[HISS] As≡Ge3 in place of •Ge≡Ge3 near the (001) Ge/GeO₂ interface, 1.4 Å into the Ge from interface 2 (remark: one site in one model; not checked against measurements): passivation reaction energy (negative if exothermic) exchanging atoms with grey As and Ge (Fermi level at mid-gap of Ge) = -0.81 eV